Calculated properties

| Formula | System | Method | Remark | Result |
|---|---|---|---|---|
| Sr dopant on the Al sublattice at the (10-10)-plane 180° domain wall in wurtzite AlN | the zigzag inversion boundary IDB*, charge -1, one defect per 93 Å² of wall | r2SCAN+rVV10 | not checked against measurements; a deeper place may be missing; uncorrected for its images' field, which can attract the wall | defect binding energy at the domain wall, where positive values favour binding 0.095 eV |
| Zr on the Hf sublattice at the 180° domain boundary on (110) in polar orthorhombic Hf0.5Zr0.5O2 (Pca2_1, No. 29) | with the tetragonal pattern reversed and the polar layers in register, cations ordered in planes that alternate along c, charge 0, defect at (0, 0, 0) of the non-polar parent's cell, one defect per 74 Å² of wall | r2SCAN+rVV10 | not checked against measurements | defect binding energy at the domain wall, where positive values favour binding 0.001 eV; absolute domain-to-domain energy difference of the defect 0.000 eV |